hydroxylated α-cristobalite SiO2(101) (single silanols, 4.9 OH/nm²), band of the O-H stretch of hydrogen-bonded OH2 bonded to Y (one mode per cell) at the reacting site before the step Y-O-H* + HfCl4 → Y-O-HfCl3* + HCl (earlier: YCp3 binds at O-H and loses Cp as CpH, then H2O replaces the grafted group's Cp with OH, releasing CpH (twice)), in-plane cell area of 1.6 nm² by r2SCAN+rVV10 (remark: one OH had gained or lost an atom beforehand, which the equation doesn't show) => mean internuclear distance r of the bonds taking part in the stretch 0.991 Å, dHB(H···O) 1.70 Å